* cubic CaMn7O12, F dopant on an O site, x_F = 8.33%: r2SCAN meta-GGA (remark: not the ground state) a-axis length 7.430 Å, ⟨d_NN⟩ (dopant site, 3-fold coordination) 2.044 Å, atomic volume change ΔΩ/Ω_0 2.935 %
* Fe10SnPb in C2/m, #12: SOGGA (remark: doubtful: it includes the strain energy of another functional's geometry) Fe5Sn–Fe5Pb mixing energy (Cmmm endmembers as reference) 3.024 meV/atom
* WTiSi2 in Pmn21, #31: rev-vdW-DF2 (remark: doubtful: it includes the strain energy of another functional's geometry) formation enthalpy -0.36 eV/atom
* Ca2LaTaO6 in C2/m, #12, (010) face, 8.8 Å thick: HSE06 hybrid DFT (remark: doubtful: the cells may differ in a second way, such as a distortion that only some of them made, so their differences needn't come from the stated change) computed E_g 3.70 eV
* SrLa2AlO in P4/mmm, neutral Sr-on-Al antisite, 30-atom cell, from the pure elements: DFT (PBEsol) formation energy 2.68 eV
* Mg2Pd3As2 in C2/m, #12, (100) face, 9.5 Å thick: mTASK work function Φ 4.24 eV
* Fe (elemental iron) in Fm-3m, #225, (111) face, 5.9 Å thick: DFT (PBEsol) (remark: doubtful) E_surf 3.05 J m-2 [measured: Fe (phase not stated): mean surface energy 2 J/m² (at elevated temperature)]
* V2PdCu in P4/mmm, #123, neutral Pd-on-vanadium antisite defect, 32-atom simulation cell: r2SCAN meta-GGA mean radial displacement of the defect's first coordination shell (positive outward) 0.029 Å, largest host-atom relaxation distance 0.073 Å
* MnGa2SbO8 in Cmmm, In substituting for Ga, 1 in 4: DFT (PBEsol) electronic density of states near the Fermi level (within about 0.4 eV) 0.281 states/eV per atom, spin polarization P close to the Fermi level 69.65 %, total spin magnetic moment of the cell 4.036 μB, maximum site-projected spin moment 2.002 μB
* Cu2BiInSe4 in I-42m, #121, neutral Se-on-Bi antisite defect, 32-atom simulation cell: HSE06 hybrid DFT (remark: doubtful: the run may have ended in a false, metastable or unconverged electronic or spin state) computed largest spacing between adjacent energy levels near the Fermi level 1.019 eV, computed highest occupied to lowest unoccupied eigenvalue gap 0.000 eV
* Cs2NaLiGe2F12 in C2, #5: r2SCAN meta-GGA cell volume per atom 17.7 Å³/atom
* LaScZn2 in P4/mmm, #123: HSE12s electronic density of states near the Fermi level (within about 0.4 eV) 0.753 states/eV per atom
* ScAgGa, (100)-oriented slab, t_film ≈ 9 Å, surface ∥ parent {11-20}_hex: DFT (PBEsol) a-axis length 6.236 Å, b-axis lattice constant 7.731 Å, mean nearest-neighbor separation 2.698 Å, out-of-plane distance between the outermost atoms 6.925 Å
* ScMn4P2 in P42/mnm, #136, (100) face, 13.5 Å thick: DFT-LDA (remark: doubtful) electronic density of states near the Fermi level (within about 0.2 eV) 0.894 states/eV per atom
* La3Ag2NiGa2Sn in Amm2, #38: HSE06 hybrid DFT computed E_g 0.00 eV
* PbSnO3 (lead metastannate) in C2/m, #12, (100) face, 12.5 Å thick: DFT-LDA E_vac − E_CBM 4.73 eV
* Zr8NbMoGa6 in I-42m, #121: MACE-MPA-0 (machine-learned potential) compression modulus 108 GPa
* CsTiSeS2 in P-1, #2, (100) face, 10.8 Å thick: DFT (PBEsol) computed lowest direct band-gap energy E_dir 0.989 eV
* Ru6Pt in R-3m: DFT (PBEsol) electronic density of states near the Fermi level (within about 0.2 eV) 1.088 states/eV per atom, Hill shear modulus 191.1 GPa, VRH Young's modulus 481.0 GPa, elastic modulus C11 631.6 GPa, elastic modulus C12 210.6 GPa, elastic modulus C13 165.5 GPa
* Ca4AuGa3 in Pmm2, Pt substituting for Au, 1 in 4: r2SCAN meta-GGA electronic density of states near the Fermi level (within about 0.4 eV) 0.613 states/eV per atom
* ZrIn3 in I4/mmm, #139, (100) face, 6.3 Å thick: DFT (PBEsol) E_surf 1.29 J m-2
* Ca6FeN5 in P63/mcm, #193, neutral F in an interstitial position, 24-atom simulation cell: r2SCAN meta-GGA total spin magnetic moment of the cell 5 μB, maximum site-projected spin moment 2.228 μB
* D03 Fe3Ga, Al dopant on a Ga site, site fraction 1/8: r²SCAN+rVV10 substitutional energy -0.31 eV
* SrRh2Bi2 in P21/m, #11, (010) face, 9.5 Å thick: rev-vdW-DF2 computed E_g 0.00 eV